formula  space group  case  theory  remark  result
NbTaSi₂C₄  #156  P3m1 configuration, 20% heteroatomic pairs  PET-OMat-S (machine-learned potential)  -  volume per atom 12.4 A^3/atom
Bi2ScFeO6  R3  -  PBEsol  without LO-TO splitting  highest-frequency Γ mode without LO–TO splitting 633 1/cm